| Crystal | Space group | System | Method | Remark | Result |
|---|---|---|---|---|---|
| gaseous ZrCl3(dmae)⁺ | - | doublet, rearranged, cation of: trichloro(2-dimethylaminoethoxo)zirconium | ωB97X-D3(BJ) | - | shortest Zr-Cl distance 2.309 Å; Zr-O distance 1.899 Å; Zr-N distance 3.947 Å |
| H-terminated Si(100)-(2×1) with one H per dimer atom | - | reaction Si-H* + V(NMe2)4 → Si-V(NMe2)3* + HNMe2 (ligand exchange on a hydrogen-ended surface), slab model with a 1.18 nm² lateral cell | HSE06-D3(BJ)//r2SCAN+rVV10 | not checked against measurements; a lower path may exist | activation barrier (from the adsorbed state) 0.79 eV; transition-state energy (relative to the separated reactants) -0.02 eV; reverse barrier (from the adsorbed products) 0.32 eV; overall barrier (largest rise from any state to a later one, desorption included) 0.79 eV |
| β-Si3N4 | P63/m | Ge on Si's site next to P on Si's site, net spin 0 μB at charge +1 and 1 μB at charge 0 | HSE06 + one-dimensional multiphonon theory | one charge is never the lowest (negative U); from an extrapolated curve; near or past the s-wave limit, so it only shows fast capture; such values missed their lab check badly, and real capture can be far faster | direct multiphonon capture cross-section at 300 K (electron capture at charge +1) 1.9e-12 cm²; direct multiphonon capture cross-section at 150 K (electron capture at charge +1) 3.8e-12 cm²; direct multiphonon capture cross-section at 450 K (electron capture at charge +1) 1.3e-12 cm²; direct multiphonon capture coefficient at 300 K (electron capture at charge +1) 2.7e-05 cm³/s; activation energy of the capture cross-section near 300 K (electron capture at charge +1) -0.03 eV |
| α-Al2O3(0001) (hydroxylated, 15.3 μ-OH/nm²) | - | ordered monolayer of the aminosilane C16H34F3NSi (O-H* + R-SiMe2(NMe2) → O-SiMe2R* + HNMe2, R = 12,12,12-trifluorododecyl), molecular coverage 2.56 nm⁻², 2 per periodic cell | optB88-vdW on rev-vdW-DF2 geometries | this kind of calculation missed its lab check; such changes were mostly too negative | change in work function on coating (the step in the vacuum level, with no band bending) 1.76 eV |
| Ru(0001), with a quarter layer of O in hcp hollows (2×2) | - | C atom (bonded to 2 H, N and C; one of 2 alike) of intact adsorbed SiH3(NEt2), coverage 0.99 per nm² | r2SCAN+rVV10 | at best metastable, as a reacted form is lower | shortest bond length C-H 1.09 Å; longest bond length C-H 1.10 Å; bond length C-N 1.46 Å; bond length C-C 1.52 Å; height above the adsorbate-free surface's top heavy atom 3.1 Å |
| La interstitial in a-Al3O3N | - | defect charge +3, EF at mid-gap, mean over cells (lowest-energy site in each) | HSE06 on r2SCAN geometries | not checked against measurements; a learned potential made the glass | solution energy (against a free La atom) -6.51 eV |
| low quartz (SiO2) | - | N at the O position neighboring Hf at the Si position, charge +2, spin 1/2, about C1 symmetry, nucleus: O with 1 Si at 1.63 Å and 1 Hf at 1.91 Å, 2.74 Å from the atom with the most spin | HSE06 | - | principal ¹⁷O hyperfine value (smallest in size) -2.33 MHz; principal ¹⁷O hyperfine value (middle in size) -2.87 MHz; principal ¹⁷O hyperfine value (largest in size) -12.2 MHz; core-polarization part of the isotropic ¹⁷O hyperfine coupling 2.56 MHz |
| second transition state in the aqueous oxidation of the Si-Si bond of SiH2(NH2)-SiH3 (a cluster model of silicon-rich nitride) by H2O2 | - | 3 further explicit waters, etchant at 1 mol/L, multistep oxidation; at this point: Si-O forms and Si-O breaks | ωB97M-V/SMD//B3LYP-D4 | - | Si-Si Wiberg bond order (bond to the leaving group) 0.98; intrinsic atomic orbital charge on the central Si 0.70 e; intrinsic atomic orbital charge on the leaving Si 0.47 e; Si-O Wiberg bond order (forming bond) 0.04 |